Simulation summary

r2SCAN+rVV10 predicts that RaPb2As2 (R-3m) has a d_NN(Pb–As) of 2.89 angstrom and a d_NN(Ra–As) of 3.35 angstrom.

DFT (r2SCAN) gives Sr2Rh3Sn4 (Fmmm) a d_NN(Rh–Sn) of 2.65 angstrom and a shortest Sr–Sr distance of 3.37 angstrom.

r2SCAN+rVV10 predicts that C7H12N2O2 (P-1) has a d_NN(H–N) of 1.03 angstrom, a d_NN(C–H) of 1.09 angstrom, a d_NN(C–O) of 1.24 angstrom and a d_NN(C–N) of 1.33 angstrom.

DFT (r2SCAN) predicts that Au2BaGe2 (I4/mmm) has a shortest Ge–Ge distance of 2.63 angstrom, a d_NN(Au–Ge) of 2.67 angstrom and a d_NN(Ba–Au) of 3.51 angstrom.

DFT (r2SCAN) predicts that Cs3F9RbZn2 (P-3m1) has a d_NN(Zn–F) of 1.94 angstrom, a d_NN(Rb–F) of 2.63 angstrom and a d_NN(Cs–F) of 3.02 angstrom.

DFT (r2SCAN) gives Sc2Au2GeSi (Pm) a d_NN(Au–Si) of 2.62 angstrom, a d_NN(Sc–Au) of 2.64 angstrom and a d_NN(Au–Ge) of 2.68 angstrom.

DFT (r2SCAN) predicts that Bi4ClO8Ta (P4/mmm) has a d_NN(Ta–O) of 1.94 angstrom, a d_NN(Bi–O) of 2.21 angstrom and a d_NN(Bi–Cl) of 3.39 angstrom.

DFT (r2SCAN) gives BCuNi2 (C2/m) a shortest B–B distance of 1.85 angstrom, a d_NN(Ni–B) of 1.98 angstrom and a d_NN(Cu–B) of 2.41 angstrom.

DFT (r2SCAN) gives Hf4NiPt (I422) a d_NN(Ni–Pt) of 2.64 angstrom and a d_NN(Hf–Ni) of 2.78 angstrom.

r2SCAN+rVV10 gives U2O3Cl4 (C2/m) a d_NN(U–O) of 2.04 angstrom and a d_NN(U–Cl) of 2.57 angstrom.

DFT (r2SCAN) predicts that C9Zr10 (C2/c) has a d_NN(Zr–C) of 2.22 angstrom.

DFT (r2SCAN) gives MnMoNb4 (P4/mmm) a d_NN(Nb–Mn) of 2.69 angstrom and a d_NN(Nb–Mo) of 2.76 angstrom.

r2SCAN+rVV10 predicts that C14H14ClN3O (P-1) has a d_NN(H–Cl) of 2.05 angstrom.

DFT (r2SCAN) predicts that Er2N4TbY (P2/m) has a d_NN(Er–N) of 2.42 angstrom, a d_NN(Y–N) of 2.44 angstrom and a d_NN(Tb–N) of 2.45 angstrom.

DFT (r2SCAN) predicts that Li3BN2 (P21/c) has a d_NN(B–N) of 1.33 angstrom and a d_NN(Li–N) of 1.97 angstrom.

r2SCAN+rVV10 predicts that C13H13NO3S (P-1) has a d_NN(H–N) of 1.03 angstrom, a d_NN(C–H) of 1.08 angstrom, a d_NN(C–O) of 1.37 angstrom, a shortest C–C distance of 1.39 angstrom and a d_NN(O–S) of 1.44 angstrom.

DFT (r2SCAN) predicts that CaRh2Sn (Fm-3m) has a d_NN(Ca–Rh) of 2.83 angstrom and a d_NN(Rh–Sn) of 2.83 angstrom.

DFT (r2SCAN) predicts that Li2MgSi (P-43m) has a shortest Li–Li distance of 2.50 angstrom, a d_NN(Li–Si) of 2.72 angstrom and a d_NN(Mg–Si) of 2.76 angstrom.

DFT (r2SCAN) predicts that Zr6CuTe2 (P-62m) has a d_NN(Zr–Cu) of 2.65 angstrom and a d_NN(Zr–Te) of 2.98 angstrom.

DFT (r2SCAN) gives B2 LaMg (Pm-3m) a d_NN(La–Mg) of 3.45 angstrom.

DFT (r2SCAN) predicts that C40 Si2V (P6_422) has a shortest Si–Si distance of 2.46 angstrom and a d_NN(V–Si) of 2.49 angstrom.

r2SCAN+rVV10 gives Tl4Y3BiSe8 (R-3m) a d_NN(Y–Se) of 2.87 angstrom, a d_NN(Bi–Se) of 2.93 angstrom and a d_NN(Tl–Se) of 3.24 angstrom.

r2SCAN+rVV10 predicts that Br6NpTl (R-3) has a d_NN(Np–Br) of 2.68 angstrom and a d_NN(Tl–Br) of 3.26 angstrom.

DFT (r2SCAN) gives Ca2MgGaN (P4/mmm) a d_NN(Mg–N) of 2.09 angstrom, a d_NN(Ca–N) of 2.47 angstrom and a d_NN(Ca–Ga) of 3.23 angstrom.

DFT (r2SCAN) predicts that Cu2SSeTeZr (C2/m) has a d_NN(Cu–S) of 2.27 angstrom, a d_NN(Cu–Se) of 2.38 angstrom, a d_NN(Zr–S) of 2.42 angstrom and a d_NN(Cu–Te) of 2.64 angstrom.

r2SCAN+rVV10 gives Fr2LiInSb2 (Ibam) a d_NN(In–Sb) of 2.91 angstrom, a d_NN(Li–Sb) of 3.01 angstrom and a d_NN(Fr–Sb) of 3.86 angstrom.

DFT (r2SCAN) predicts that Ce2N6Sr3Zr (C2/m) has a d_NN(Zr–N) of 2.31 angstrom, a d_NN(Ce–N) of 2.42 angstrom and a d_NN(Sr–N) of 2.65 angstrom.

DFT (r2SCAN) gives F2Ga2GeO4 (Pnma) a d_NN(Ge–O) of 1.76 angstrom and a d_NN(Ga–F) of 1.91 angstrom.

r2SCAN+rVV10 predicts that Cs2STe2Ti (C2/m) has a d_NN(Ti–S) of 2.32 angstrom, a d_NN(Ti–Te) of 2.55 angstrom, a d_NN(Cs–S) of 3.74 angstrom and a d_NN(Cs–Te) of 3.75 angstrom.

r2SCAN+rVV10 predicts that C9H6BrNO2 (P2_1/c) has a d_NN(C–Br) of 1.90 angstrom.

r2SCAN+rVV10 predicts that Br3Fr2O2Rb5 (I4/mmm) has a d_NN(Rb–O) of 2.73 angstrom, a d_NN(Fr–O) of 2.76 angstrom and a d_NN(Rb–Br) of 3.56 angstrom.

DFT (r2SCAN) gives ordered Zr0.5Ti0.5B2 (Immm) a shortest B–B distance of 1.79 angstrom, a d_NN(Ti–B) of 2.46 angstrom and a d_NN(Zr–B) of 2.46 angstrom.